DFT results

[HSE06//r2SCAN+rVV10] Si(111), with one H on each top Si atom, after replacing 7.8 H per nm² by I, removal of one surface atom as SiI(g), 1.15 nm² cell (remark: not checked against measurements; an upper bound): removal energy (at the easiest site found, with any ligands taken from the surface) = 5.51 eV